Simulation summary

With PBEsol ΔSCF on r2SCAN+rVV10 geometries, we obtain for a C atom (in C3H6O2; bonded to 2 O and C, and to Si of the surface) of reacted EtCOOH (inserted into a surface Si-Si bond) on Si(100)-(2×1):Cl with Cl–Si–Si–Cl dimers (adsorption density 0.85 nm⁻²) (remark: not checked against measurements; other products may be lower) a core-level C 1s binding-energy shift (relative to C bonded to 2 O and C in gaseous EtCOOH) of -2.47 eV.
Calculations on the reaction WO₂(OH)₂(g) → WO(OH)₂(g) + O(g) with B2GP-PLYP-D3(BJ)//ωB97X-D3(BJ) (remark: not checked against measurements) yield a 0 K bond dissociation energy of 7.16 eV.
Calculations on hexagonal wurtzite GaN having Be on 6.25% of its cation sites and compensating vacancies on 2.08% of its N sites (stress-free, Ga₄₅Be₃N₄₇ SQS supercell, one configuration) with PBEsol (remark: not checked against measurements) yield an a-axis lattice parameter of 3.167 Å and a cell parameter c of 5.172 Å.
Calculations on the gas-phase reaction Si(SiH3)Cl3 → Si(SiH3)Cl2 + Cl with a collision-limit estimate on PBE0-D3(BJ) (remark: not checked against measurements) yield a maximum possible log10 k∞ at 200 °C, k∞ in s⁻¹ of -30.6, a maximum possible log10 k∞ at 300 °C, k∞ in s⁻¹ of -22.2 and a maximum possible log10 k∞ at 400 °C, k∞ in s⁻¹ of -16.3.
With HSE06 on r2SCAN geometries, we obtain for an O atom (bonded to 2 In and 2 Zn at 1.95 to 2.27 Å) in amorphous indium zinc oxide with an atomic In:Zn ratio of 1:3 (quenched sample no. 1, free of defects) (remark: such values missed their lab check; a learned potential made the glass) a ¹⁷O C_Q of -2.58 MHz.
With r2SCAN, we obtain for oxygen vacancy near the a-Al₂O₃/a-InGa₃Zn₂O₈ interface (5.1 Å into the amorphous Al2O3 from interface 2, total charge 0, reaction: the O vacancy + H2 → 2 H on its cations) (remark: one path at one site in one model; not checked against measurements) an activation energy of the reverse reaction of 1.70 eV.
Calculations on the C_{Al} defect in w-aluminum nitride (charge -2, spin 1/2, about Cs symmetry, nucleus: Al with 4 N at 1.88 to 1.95 Å, 3.15 Å from the atom with the most spin, mean of 2 alike) with HSE06 (remark: this charge is never the stable one; the isotropic part lacks core polarization) yield an isotropic component of the aluminum-27 hyperfine interaction of 43.4 MHz and a ²⁷Al anisotropic hyperfine constant b (A∥ = a + 2b) of 2.69 MHz.
Calculations on a polar o-phase (Pca21) HfO₂ (011) film with 8 layers of metal ions and vacuum on both sides (polar axis: c, adsorbed HF: 1 per face, cell area: 37 Å²) with r2SCAN+rVV10 (remark: not checked against measurements; it may have no barrier to the lower form; only metastable) yield an avg. OH–cation bond length (CN 2, negative polar face) of 2.17 Å and an avg. Bader partial charge of OH (bound to 2 cations, negative polar surface) of -0.68 e.
With r2SCAN, we obtain for an In atom (bonded to 6 O; 3.64 Å from the defect) at interstitial H (charge +1; as a hydroxyl; nearest metals Zn at 2.4 Å, Zn at 2.6 Å, In at 2.7 Å, In at 2.9 Å and Zn at 3.0 Å) in amorphous InGaZnO_x (In/Ga/Zn molar ratio 5/1/6) (remark: not checked against measurements; a learned potential made the glass; without the cell's charged background, about 0.2 eV higher per unit of positive charge; with the core hole its sign may differ) an initial-state contribution to the In 1s binding energy shift from the average over In atoms in the defect-free film of 0.04 eV and a change in the atom's initial-state In 1s binding energy on introducing the defect of -0.01 eV.
With optB88-vdW//rev-vdW-DF2, we obtain for the CHC adlayer on Mo/Si-terminated t-MoSi₂(110) (surface cell area 1.25 nm²) (remark: not checked against measurements) an adlayer formation energy per adsorbate at 0.8/nm², with gaseous CH₄ and H₂ as reference states of 2.74 eV and an adlayer formation energy per adsorbate at 3.2/nm², with gaseous CH₄ and H₂ as reference states of 2.99 eV.
Calculations on an isolated neutral Sc–Ga atom pair (lowest-energy state found, separate α and β spatial orbitals) with scalar-relativistic ωB97M-V (remark: unlike r2SCAN's) yield a N↑ − N↓ at 0.25 Å separation of 2 and a N↑ − N↓ at 2.2 Å separation of 2.
Calculations on the Si–C cleavage reaction of Si(OH)F₂-CH₂SiH₃ (a cluster modeling SiC or SiCO) with HF in water (3 additional explicit H₂O, etchant at 1 mol L⁻¹, associative reaction path) with r2SCAN-D4/SMD//B3LYP-D4 (remark: this method missed its lab check; the change with temperature is unreliable) yield a log10(k_Eyring/s⁻¹) per bond at 80 °C with 1 mol/L etchant of -7.9.
Calculations on AlCl₃ adsorbed on θ-CuAl₂(001) with Al termination with r2SCAN+rVV10//rev-vdW-DF2 (remark: the same calculation in rev-vdW-DF2 missed its lab check) yield an Ead (negative = bound) of -1.80 eV and an E_f [reference phases: Al(s), HCl(g), H₂(g)] of -4.93 eV.
Calculations on a surface O atom (bonded to H and 2 Al; level with the adsorbate-free surface's top heavy atom) beside reacted HCl (split into Cl (on Al) and H (on O)) on pristine am-Al₂O₃ surface (adsorption density 0.90 nm⁻²) with HSE06 ΔSCF on r2SCAN+rVV10 geometries (remark: its lab check passed, but had no case like this; one small patch, and a learned potential made the glass; other products may be lower) yield an O 1s core ionization energy (relative to the vacuum level of the surface with no adsorbate, calibrated using one experimental peak) of 538.99 eV and an EB(O 1s) − EB(substrate O 1s) of 2.16 eV.
Calculations on an adatom of S on free-standing monolayer PdS2 (pentagonal) with HSE06 (remark: such values missed their lab check) yield an acceptor level (0/−) above Ev of 2.57 eV, an acceptor level (0/−) below Ec of -0.39 eV and a (0/-1) transition level referenced to vacuum of -3.63 eV.
Calculations on the V_{Ga} defect in IGZO (space group P2/m, #10) (Ga and Zn ordered in rows, charge -2, spin 1/2, about Cs symmetry, nucleus: O with 3 In at 2.09 to 2.10 Å, 3.22 Å from the atom with the most spin) with PBEsol on HSE06 geometries (remark: this charge is never the stable one; a lower, rearranged state exists; the state is in doubt) yield a ¹⁷O Fermi contact term of -6.96 MHz, an anisotropic ¹⁷O hyperfine coupling constant b (A∥ = a + 2b) of -10.3 MHz, a ¹⁷O nuclear quadrupole coupling e²Qq/h of 2.45 MHz and a site spin magnetisation (Voronoi-cell integration) of 0.069 electrons.